First-principles data

According to mBEEF, Ag2 Co1 Si1 Te4 [I-42m] (+1.6% biaxial strain parallel to (001)) has a magnetic moment of 0.37 μB per atom. According to HISS, Hf1 N4 V1 Zr2 [Cm] has a magnetic moment of 0.00 μB per atom. According to r2SCAN meta-GGA, CeFe2Al3 [P6/mmm] (remark: doubtful) has a magnetic moment of 0.00 μB per atom. At the SCAN level, Al2 Co1 Ir1 [P4/mmm] (+3% biaxial strain in (001), no Poisson relaxation) shows a magnetic moment of 0.11 μB per atom. At the r2SCAN meta-GGA level, Ag1 Co2 Cu1 [R-3m] (parallel spins) shows a magnetic moment of 0.90 μB per atom. At the DFT (PBEsol) level, Mn1 Ni1 Si2 Sr1 [C2] shows a magnetic moment of 0.23 μB per atom. At the DFT-LDA level, Mn2InGa [P4/mmm] shows a magnetic moment of 1.21 μB per atom. According to DFT-LDA, Ni7 Si1 [Fm-3m] has a magnetic moment of 0.27 μB per atom. At the DFT (PBEsol) level, Co5 Ni1 O8 [F-43m] (remark: doubtful: the cell isn't fully relaxed) shows a magnetic moment of 0.36 μB per atom. At the PBEsol+U level, Eu1 Si2 [I4_1/amd] shows a magnetic moment of 2.33 μB per atom. At the DFT (PBEsol) level, La3CeCu2O8 [Amm2] (at 6 GPa) shows a magnetic moment of 0.00 μB per atom. At the optPBE-vdW level, La1 Mn1 Rh2 Y1 [Imm2] shows a magnetic moment of 0.75 μB per atom.